Calculations on M'-type LuTaO₄ with r2SCAN meta-GGA yield a θD from elastic constants of 405.4 K. With DFT (PBEsol), we obtain for KTiF₂Cl₂ (P4/mmm) (remark: without LO-TO splitting) an ω_max(Γ) of 499 cm^-1. Calculations on the Ta-Pt compound TaPt₅ (C2/m) (-1.5% biaxial strain in the (001) plane) with MACE-MPA-0 (machine-learned potential) (remark: without LO-TO splitting) yield an ω_max(Γ) of 165 cm^-1. With SOGGA, we obtain for Na2GeN2 (I4/mmm) (+1.5% biaxial strain in the (100) plane, other dimensions held) a strain energy of 2.531 meV per atom and a half-trace of the in-plane stress tensor (compression negative) of 1.754 GPa. With DFT (PBEsol), we obtain for GaAl2P2Sb (I-4m2) a compression modulus of 72 GPa. With HSE06 hybrid DFT, we obtain for RuCuAl (Cmcm) a volume per atom of 13.1 A^3/atom. With DFT (PBEsol), we obtain for SnGe₃S₂Se₂ (R3m) (-1% biaxial strain in the (0001) plane) (remark: without LO-TO splitting) an ω_max(Γ) of 253 cm^-1. Calculations on Cs₂Ag₂HfSe₂S₂ (C2) with EV93 yield a conduction-band effective mass of 0.41 m0.